Calculated properties

R3c LiTaO3 with a 180° domain wall on (10-10), X-type domain wall, biaxial strain -2% (⊥ c) / DFT (PBEsol) / domain wall width 2ξ from a tanh fit: 1.9 Å
(100) boundary between ferroelectric domains with polarizations 180° apart in tetragonal KNbO3, under -1% biaxial strain in the plane normal to the polar axis / DFT (r2SCAN) (remark: the same calculation in r2SCAN+rVV10 missed its lab check) / domain wall width 2ξ from a tanh fit: 2.0 Å
(110) boundary between ferroelectric domains with polarizations 180° apart in tetragonal BaTiO3, under -1% biaxial strain in the plane normal to the polar axis / DFT (r2SCAN) (remark: the same calculation in r2SCAN+rVV10 missed its lab check) / domain wall width 2ξ from a tanh fit: 3.1 Å
the 180° domain wall on (11-20) in R3c LiNbO3, the Y wall, at +3% biaxial strain across the polar axis / DFT (PBEsol) / domain wall width 2ξ from a tanh fit: 2.6 Å